Calculated properties

| Compound | Symmetry | Case | Theory | Result |
|---|---|---|---|---|
| TaReS4 | P-6m2 | at 1 GPa | rVV10 | lattice constant a 3.318 Å; lattice constant c 11.84 Å; density 7.285 g/cm³; mean distance to the nearest neighbour 2.454 Å; mean distance from the Ta site to its 6 nearest neighbours 2.486 Å |
| Al₈GaInAs₁₀ | No. 8 | - | PET-MAD-S 1.6 (machine-learned potential) | formation energy -0.57 eV per atom |
| ZrHfO₄ | No. 14 | with the lattice vectors of HfVO₄ | DFT (PBE) | mean distance to the nearest neighbour 2.031 Å; mean distance from the Zr site to its 6 nearest neighbours 2.048 Å |
| GaIn₃N₃As | No. 38 | - | PET-OMAD-S (machine-learned potential) | elastic Debye temperature 324.5 K |